Computed values

Mo((CH3)3CN)2(N(CH3)2)2(NH) adsorbed on Mo/N-terminated β-Mo2N(001); rev-vdW-DF2; shortest bond from adsorbate Mo to surface N 2.39 Å; shortest bond from adsorbate Mo to surface Mo 3.28 Å; shortest bond from adsorbate N to surface Mo 1.97 Å; longest C-C bond length within the adsorbate 1.55 Å; longest Mo-N bond length within the adsorbate 2.23 Å; longest C-N bond length within the adsorbate 1.50 Å